At the TM level, Ba3SSe2 (Immm, #71) shows a heat of formation of -2.18 eV/atom. At the DFT (r2SCAN) level, Cd4HgZnS6 (P3m1) (on the lattice of Cd4HgZnSe6) shows a calculated Eg of 0.83 eV. According to DFT (PBEsol), AlB2N3 (P-4m2, #115) (under biaxial strain of +0.5% in the (001) plane) has an atomic volume of 7.3 Å^3/atom. According to HSE06+D3(BJ), SbN (C2/m) has a calculated Eg of 1.68 eV. At the DFT (r2SCAN) level, ordered Mg0.25Zn0.75Te (P-43m, #215) (under biaxial strain of -3% in the (110) plane) shows a strain-induced change in total energy of 14.42 meV/atom and an average in-plane stress (tensile positive) of -2.594 GPa. According to DFT (r2SCAN), Zn5CdTe5Se (Cm) has an effective mass of electrons of 0.13 m₀. According to DFT (PBEsol), Ag7Ni (Fm-3m, #225) has a softest optical mode frequency at q = 0 (negative if unstable) of 58.86 cm⁻¹, a total EPC strength λ of 0.091 and a conduction-electron mean free path at 300 K of 44.48 nm. At the DFT (LDA) level, GeSi7 (R3) shows a density of states within about 0.2 eV of the Fermi energy of 0.142 states/eV per atom.